Calculated properties

* TaTiPtSe6 (space group Cm): vdW-DF-C09 DOS near EF (about ±0.2 eV) 0.538 states/eV per atom
* TaPd (space group P4/nmm): LAK DOS near EF (about ±0.2 eV) 0.442 states/eV per atom, mean carrier speed at the Fermi energy 5.143 10⁵ m/s
* VRuIrSi3 (space group Pmm2): HSE06 DOS near EF (about ±0.2 eV) 0.455 states/eV per atom
* Ga5N4As (space group R3m): r2SCAN DOS near EF (about ±0.2 eV) 0.054 states/eV per atom
* TiNi2Si6 (space group P-3m1), (0001)-plane biaxial strain: -3%: r2SCAN+rVV10 DOS near EF (about ±0.2 eV) 0.339 states/eV per atom
* FeNi2Ga (space group P4/mmm), external pressure of 2.5 GPa: PBEsol DOS near EF (about ±0.2 eV) 0.900 states/eV per atom, mean carrier speed at the Fermi energy 1.961 10⁵ m/s, spin polarization P close to the Fermi level -76.28 %, max. atomic spin moment ms 2.374 μB, magnetocrystalline anisotropy energy (positive for an easy axis) 0.078 meV/atom, magnetocrystalline anisotropy energy density (positive for an easy axis) 1.115 MJ/m³
* Ti3Mo2Al (space group P4/mmm): HSE06 DOS near EF (about ±0.2 eV) 0.676 states/eV per atom
* SnSiC2 (space group Pmm2): PBEsol DOS near EF (about ±0.2 eV) 0.335 states/eV per atom, mean carrier speed at the Fermi energy 6.742 10⁵ m/s